Calculated properties

| compound | system | method | formation energy E_f [eV] |
|---|---|---|---|
| kanonaite (MnAlSiO5) | neutral V(O), in the oxygen-rich limit | r²SCAN+U | 3.76 |